{"compound": "Al-site Hf near the a-HfO2/a-Al2O3 interface", "system": "1.1 Å from interface 1 in a-Al2O3, coordinated by 5 O", "method": "HISS", "remark": "one site in one model; shallow levels aren't counted", "equilibrium trap charge state with EF at Ev of a-HfO2 [e]": 1, "thermodynamically stable charge state for EF at the a-HfO2 CBM [e]": -1}